DFT results

GGA-PBEsol run on Li2In2SeS3 (C2) finished: hole effective mass mh* harmonically averaged over directions = 0.546 m0, arithmetic mean of the Voigt and Reuss shear moduli = 15.49 GPa, Hill Young's modulus EH = 40.90 GPa, Γ-point frequency of the computational cell's topmost phonon branch = 375.2 1/cm, Voigt-Reuss-Hill Poisson ratio ν_VRH = 0.320, longitudinal sound velocity vl (polycrystalline) = 3.951 km/s
r2SCAN+rVV10 run on NiRuMo2 (Cmmm) finished: density of states N(E) averaged over approximately EF ± 0.2 eV = 0.726 states/eV per atom, mean carrier speed at the Fermi energy = 4.479 10⁵ m/s
CHGNet 0.3.0 (machine-learned potential) run on CuO (P4_2/mmc) finished: lowest zone-center optical phonon frequency (negative if imaginary) = 128.0 1/cm
PET-OMAD-S (machine-learned potential) run on SnSi2Ge3 (Cm) finished: formation energy per atom = 0.05 eV per atom
r2SCAN-L run on HgPd3 (I4/mmm) finished: mean atomic volume = 16.6 Å^3/atom
PBEsol on HSE06 bands+SOC run on Mg2Si (Fm-3m), shear strain of +4.5% between the [001] and [110] directions finished: electron mobility averaged over all directions at 300 K = 483.1 cm² V⁻¹ s⁻¹, hole mobility μh at 300 K (averaged over directions) = 269.9 cm² V⁻¹ s⁻¹; vs lab value: unstrained Mg2Si (antifluorite, Fm-3m): electron mobility = 400 cm²/(V s), hole mobility = 70 cm²/(V s) (298 K)
HSE run on Hg3Cd4S6Se (R3m), 1 GPa finished: mean atomic volume = 25.7 Å^3/atom
MACE-MPA-0 (machine-learned potential) run on WNi8 (I4/mmm) finished: B0 = 211 GPa
r²SCAN run on NbTiY2Ge2 (P-4m2), cell parameters taken from Sc2TiNbGe2 finished: DOS spin polarization near EF = 28.98 %, largest on-site spin moment = 0.172 μB, polarization-averaged intraband plasma energy = 2.936 eV, Drude ħω_p (ab-plane component) = 3.308 eV, unscreened plasma frequency along c = 1.992 eV, product of resistivity and electron mean free path, averaged over directions = 19.95 10⁻¹⁶ Ω m²
GGA-PBEsol run on CdAuAgGeTe4 (I-4) finished: mean atomic volume = 31.1 Å^3/atom
LDA run on InScKCsCl6 (R3) finished: mean atomic volume = 28.7 Å^3/atom
MACE-MPA-0 (machine-learned potential) run on WZrTa2C2 (P3m1) (remark: without LO-TO splitting) finished: top zone-centre optical mode = 475 1/cm
r²SCAN run on ZnNi2CaSr (Imm2), cell parameters taken from SrCaPd2Zn finished: mean nearest-neighbour distance = 2.667 Å, avg. NN distance at the Ni site (10 neighbors) = 2.978 Å
RPA@r2SCAN run on Cr2NbC2 (R-3m) finished: formation energy per atom = -0.23 eV per atom
GGA-PBEsol run on Rb2NbMnF6 (Fm-3m) finished: CBM effective mass = 0.47 m0
WC run on GaAl2P3 (Immm), on the lattice of GaAl2As3 finished: density of states N(E) averaged over approximately EF ± 0.2 eV = 0.513 states/eV per atom
r²SCAN run on Ni5GeSn (P4/mmm) finished: resistivity ρ at 300 K = 23.7 μΩ cm
PET-OMat-S (machine-learned potential) run on RhIr3Cr4 (I4/mmm) finished: arithmetic mean of the Voigt and Reuss shear moduli = 151.7 GPa, Hill Young's modulus EH = 376.5 GPa, Γ-point frequency of the computational cell's topmost phonon branch = 237.8 1/cm, Voigt-Reuss-Hill Poisson ratio ν_VRH = 0.241, longitudinal sound velocity vl (polycrystalline) = 5.613 km/s, transverse wave speed cT in a polycrystalline solid = 3.280 km/s
HISS run on Ga4N2PAs (R3m) finished: density of states N(E) averaged over approximately EF ± 0.2 eV = 0.046 states/eV per atom
r²SCAN run on MnPd2In (Fm-3m), +1.5% biaxial strain in the (001) plane finished: lowest zone-center optical phonon frequency (negative if imaginary) = 107.5 1/cm
PET-OMat-S (machine-learned potential) run on HfTi3Si2C6 (P3m1) (remark: without LO-TO splitting) finished: top zone-centre optical mode = 760 1/cm
PET-OMat-S (machine-learned potential) run on AlKC2O6 (R-3) finished: B0 = 61 GPa
GGA-PBEsol run on ordered Mg0.5Zn0.5S0.5Se0.5 (R3m), -1.5% isotropic strain within the (10-10) plane finished: mean atomic volume = 22.1 Å^3/atom
r²SCAN run on PtRu4Hf (F-43m) (remark: without LO-TO splitting) finished: top zone-centre optical mode = 313 1/cm